Computed values

ScRh2In (P4/mmm) was studied in DFT (r2SCAN), where its colour CIELAB (L*) equals 78, its colour CIELAB (a*) equals -2, its colour CIELAB (b*) equals 1 and its colour CIELAB (C*) equals 2.

Within DFT (r2SCAN), Au4Cu5Zn (C2/m) is found to have a bulk modulus of 154 GPa.

Within r²SCAN+U, Br8NpPb2Rb (P2/m) is found to have a sizes of spin moments (with spin-orbit coupling, Np) of 3.65 μB and a net spin moment (with spin-orbit coupling) of 3.88 μB per formula unit.

O8PuRb3V2 (P-3m1) was studied in DFT (r2SCAN), where its net magnetic moment equals 0.4 μB/atom.

Ca6F2IN3 (P-3m1) was studied in DFT (r2SCAN), where its distance to the next valence band equals 0.00 eV.

Within DFT (r2SCAN), Cs2F4OPo (Cmcm) is found to have a mean Bader basin volume (Cs) of 35.6 Å³, a mean Bader basin volume (Po) of 20.7 Å³, a mean Bader basin volume (O) of 19.6 Å³ and a mean Bader basin volume (F) of 17.5 Å³.

Within DFT (r2SCAN), CoHf5Rh4 (P4/mmm) is found to have a nearest neighbours (Hf–Co) of 2.78 Å and a nearest neighbours (Hf–Rh) of 2.79 Å.

Within r²SCAN+rVV10, K10Po4Se (I4/m) is found to have a mean Bader basin volume (K) of 26.0 Å³, a mean Bader basin volume (Po) of 77.3 Å³ and a mean Bader basin volume (Se) of 59.0 Å³.

Ba2Ag5Ge3 (P-4m2) was studied in DFT (r2SCAN), where its mean Bader charge (Ba) equals 1.31 e, its mean Bader charge (Ag) equals -0.31 e and its mean Bader charge (Ge) equals -0.36 e.

NiPd6Zn2 (P42/mnm) was studied in DFT (r2SCAN), where its states at the Fermi level per eV per atom of its element (Ni 3d) equals 0.93, its states at the Fermi level per eV per atom of its element (Pd 4d) equals 0.28 and its states at the Fermi level per eV per atom of its element (Zn 3d) equals 0.006.

silver yttrium molybdate (YAgMo2O8) (C2/m) was studied in DFT (r2SCAN), where its energy above hull equals 0.0 meV/atom, its cohesive energy equals 5.74 eV/atom and its density equals 5.66 g/cm³.

Within r²SCAN+U, CoPO4·H2O (C2/c) is found to have a mean electron effective mass of 17.00 m_e.

ferric selenide (Fe2Se3) (C2/m) was studied in DFT (r2SCAN), where its spin polarisation at Fermi level equals 47 %.

Within DFT (r2SCAN), BiCl6Na3 (R-3) is found to have a r2SCAN gap without the coupling of 4.41 eV.

B2MoNiW (Imm2) was studied in DFT (r2SCAN), where its electrons per atom (filled shells, W 5d) equals 4.9, its band centre from the Fermi level (filled shells, W 5d) equals -3.84 eV, its electrons per atom (filled shells, Mo 4d) equals 5.2, its band centre from the Fermi level (filled shells, Mo 4d) equals -3.65 eV, its electrons per atom (filled shells, Ni 3d) equals 8.7 and its band centre from the Fermi level (filled shells, Ni 3d) equals -2.98 eV.

Zr2MnZn3 (R-3m) was studied in DFT (r2SCAN), where its states at the Fermi level per eV per atom of its element (Zr 4d) equals 1.60, its states at the Fermi level per eV per atom of its element (Mn 3d) equals 0.58 and its states at the Fermi level per eV per atom of its element (Zn 3d) equals 0.018.

Ag8AlIn2 (C2/m) was studied in DFT (r2SCAN), where its unscreened plasma energy of free electrons equals 6.48 eV, its least unscreened plasma energy over polarisations equals 5.76 eV, its plasmonic quality −ε1/ε2 at 633 nm equals 0.88, its sunlight absorbed by an opaque piece equals 25 %, its daylight through a 10 nm film equals 31 % and its width of hyperbolic range equals 0.00 eV.

Within DFT (r2SCAN), Co3Ni (P-6m2) is found to have a states at the Fermi level per eV per atom of its element (Co 3d) of 0.64 and a states at the Fermi level per eV per atom of its element (Ni 3d) of 0.65.

Within DFT (r2SCAN), Ba5GeSi2 (I4/mcm) is found to have a formation energy of -0.5 eV/atom.

Within r²SCAN+U, CoO6PbY2 (P21/c) is found to have an energy above hull of 74 meV/atom, a density of 7.06 g/cm³ and a formation energy with spin-orbit coupling of -2.502 eV/atom.

Within DFT (r2SCAN), AuIr4Y5 (P4/mmm) is found to have a resistivity times mean free path along worst axis of 21.1 ×10⁻¹⁶ Ω m².

Within DFT (r2SCAN), AsSc2Se (Pmmn) is found to have a nearest neighbours (Sc–As) of 2.66 Å and a nearest neighbours (Sc–Se) of 2.73 Å.

As3Y4 (R-3m) was studied in r²SCAN+rVV10, where its bulk modulus equals 65 GPa.

Within DFT (r2SCAN), Sc6MnP2 (P-62m) is found to have a mean Bader charge (Sc) of 1.26 e, a mean Bader charge (Mn) of -3.17 e and a mean Bader charge (P) of -2.20 e.